First-principles data

formula; case; theory; remark; result
clean ruthenium (0001) surface; "reaction Mn(EtCp)2 → C14H17Mn* + H* (by C-H scission; Mn(EtCp)2 = bis(ethylcyclopentadienyl)manganese), 1.01 nm² supercell"; optB88-vdW//r2SCAN+rVV10; "r2SCAN+rVV10 missed its lab check on barriers; crowded by its periodic images; the adsorbed molecule has a nearly broken bond"; activation barrier (from the adsorbed state) 0.31 eV
non-crystalline HfO2 with 6.7 surface OH groups per square nanometer; "reaction O-H* + HfCp(NMe2)3 → O-Hf(C5H5)(NMe2)2* + HNMe2 (HfCp(NMe2)3 = (cyclopentadienyl)tris(dimethylamido)hafnium) at a full inhibitor layer of 1,2,4-triazole (bound by triazole + OH* → C2H2N3* + H2O; 4.2 per nm²), less one molecule per cell,, 10 Pa gas pressure, 1.19 nm² cell"; transition-state theory on rev-vdW-DF2//r2SCAN+rVV10; "not checked against measurements; a surface atom is drawn up, over an unknown barrier; from a constrained structure, not a true saddle; one patch of a glass that a learned potential made; the top may be a constrained point on the way into the layer; with estimated vibrations"; "log10 of the net rate per site in s⁻¹, ignoring competing reactions (150 °C) -12.0; log10 of the net rate per site in s⁻¹, ignoring competing reactions (250 °C) -10.9; log10 of the net rate per site in s⁻¹, ignoring competing reactions (350 °C) -10.1"